First-principles data

| crystal | space group | expt. | theory | result |
|---|---|---|---|---|
| CsGeTaS5 | P1 | CsGeTaS5 (triclinic): band gap 1.99 eV | hybrid DFT (HSE06) | calculated VBM–CBM gap 2.1 eV |
| Li3AlGeO5 | C2/c | - | DFT (r2SCAN) | magnetic moment 0.0 Bohr magnetons per atom |
| Ag-Au-Be compound AgAuBe2 | P2_1 | - | DFT (r2SCAN) | volume 13 A^3/atom |
| yttrium titanium germanide (YTiGe) | P4/nmm | - | DFT (r2SCAN) | largest site-resolved magnetic moment 0.75 μ_B; saturation magnetization 0.09 T; magnitude of the spin polarisation of the Fermi-level density of states 35 %; energetic preference for ferromagnetism over the lowest-lying alternative ordering 39 meV per magnetic atom |
| scandium ruthenium carbide (Sc2Ru6C) | Fm-3m | - | DFT (LDA) | magnetic moment 0.0 Bohr magnetons per atom |
| Co-Cu-Be compound CoCu2Be2 | I4/mmm | - | isotropic Eliashberg theory in PBEsol | superconducting Tc within the isotropic approximation to Eliashberg theory 0.0 K |
| orthorhombic lead(II) bromide | - | formation enthalpy -67.1 kcal/mol | optB86b-vdW | heat of formation -0.9 eV per atom |
| lithium niobium ruthenium telluride (Li19Nb3Ru2Te6) | P4mm | - | DFT-PBEsol | volume 20 A^3/atom |